First-principles data

## glassy InGaZnO$_{4}$, Zn atom (bonded to 4 O; 3.78 Å from the defect) at an O vacancy (charge 0; the missing O was bonded to 1 Ga and 3 Zn; nearest metals Zn at 1.7 Å, Zn at 1.8 Å, Ga at 1.8 Å, Zn at 2.6 Å and In at 3.4 Å)
DFT (r2SCAN) results
remark: such values missed their lab check; a learned potential made the glass
⁶⁷Zn NQCC (C_Q): 27.2 MHz
quadrupolar asymmetry parameter η$_{Q}$: 0.65